Relaxed structures from a DFT study of the etch step HCl(g) → Cl (on 1 In) + H (on 1 P) (HCl splitting its H-Cl bond, starting over In and P) on bare InP(110)

They can include metastable forms, forms that only their symmetry keeps from distorting, and reference structures, such as a clean host or a free molecule. Many lattices were held, and may come from another functional. Learned potentials proposed many of the starting structures, and made any amorphous part.

A slab (1 Cl, 1 H, 30 In and 30 P atoms), relaxed in r2SCAN+rVV10 with the first 24 atoms held:
62
Lattice="12.4857 0 0 0 11.7716 0 0 0 25" pbc="T T F"
P 2.082 1.655 6
P 6.243 1.657 6.001
P 10.404 1.655 6
P 2.081 7.543 6.002
P 6.243 7.545 6.001
P 10.405 7.543 6.002
In 0 0.414 6.651
In 4.163 0.413 6.651
In 8.323 0.413 6.651
In 0 6.3 6.651
In 4.162 6.301 6.651
In 8.323 6.301 6.651
In 2.083 2.927 8.23
In 6.243 2.928 8.231
In 10.403 2.927 8.23
In 2.08 8.813 8.234
In 6.243 8.815 8.232
In 10.406 8.813 8.234
P 0 4.403 8.308
P 4.162 4.407 8.311
P 8.323 4.407 8.311
P 0 10.293 8.313
P 4.161 10.292 8.313
P 8.325 10.292 8.313
In 0.005 0.011 10.392
In 4.164 0.013 10.39
In 8.325 0.012 10.391
P 2.083 1.512 10.389
P 6.244 1.51 10.393
P 10.408 1.507 10.389
In 4.162 5.896 10.391
In 8.32 5.9 10.388
In 12.481 5.89 10.387
P 2.076 7.389 10.389
P 6.24 7.398 10.393
P 10.404 7.395 10.391
In 2.081 2.925 12.55
In 10.403 2.929 12.542
P 0.001 4.408 12.467
P 4.159 4.407 12.471
P 8.318 4.4 12.46
In 2.084 8.814 12.539
In 10.409 8.816 12.544
P 0.003 10.293 12.472
P 4.161 10.289 12.455
P 8.323 10.288 12.466
In 6.235 2.924 12.555
In 6.24 8.813 12.553
In 8.315 0.415 14.12
In 12.48 0.421 14.128
In 0.002 6.305 14.122
In 4.166 6.301 14.132
In 8.327 6.293 14.114
In 4.136 0.354 14.177
P 6.227 1.638 14.774
P 2.072 1.662 14.773
P 10.395 1.656 14.774
P 2.087 7.547 14.779
P 6.253 7.536 14.781
P 10.404 7.538 14.776
Cl 4.247 10.496 16.618
H 5.018 11.424 17.065

A slab (1 Cl, 1 H, 30 In and 30 P atoms), relaxed in r2SCAN+rVV10 with the first 24 atoms held:
62
Lattice="12.4857 0 0 0 11.7716 0 0 0 25" pbc="T T F"
P 2.082 1.655 6
P 6.243 1.657 6.001
P 10.404 1.655 6
P 2.081 7.543 6.002
P 6.243 7.545 6.001
P 10.405 7.543 6.002
In 0 0.414 6.651
In 4.163 0.413 6.651
In 8.323 0.413 6.651
In 0 6.3 6.651
In 4.162 6.301 6.651
In 8.323 6.301 6.651
In 2.083 2.927 8.23
In 6.243 2.928 8.231
In 10.403 2.927 8.23
In 2.08 8.813 8.234
In 6.243 8.815 8.232
In 10.406 8.813 8.234
P 0 4.403 8.308
P 4.162 4.407 8.311
P 8.323 4.407 8.311
P 0 10.293 8.313
P 4.161 10.292 8.313
P 8.325 10.292 8.313
In 0.001 0.007 10.406
In 4.171 0.018 10.397
P 2.081 1.509 10.385
P 6.254 1.502 10.378
P 10.397 1.489 10.379
In 4.18 5.902 10.382
In 8.312 5.89 10.396
In 12.466 5.896 10.378
P 2.076 7.373 10.372
P 6.247 7.408 10.407
P 10.394 7.399 10.401
In 8.32 11.758 10.411
P 4.171 4.374 12.436
P 12.482 4.352 12.413
In 2.117 8.917 12.41
In 10.375 2.892 12.534
P 8.296 4.378 12.458
In 10.403 8.834 12.545
P 8.314 10.298 12.517
P 12.482 10.315 12.519
P 4.173 10.366 12.481
In 6.223 2.842 12.579
In 2.102 2.864 12.581
In 6.208 8.847 12.56
In 4.385 6.187 14.129
In 12.252 6.16 14.093
In 8.302 6.263 14.108
In 8.275 0.431 14.195
In 0.015 0.464 14.19
P 2.07 7.232 14.411
In 4.113 0.18 14.519
P 6.194 1.644 14.81
P 2.079 1.699 14.811
P 10.382 1.668 14.781
P 6.29 7.581 14.831
P 10.354 7.553 14.806
H 2.096 8.122 15.511
Cl 3.9 10.214 16.198
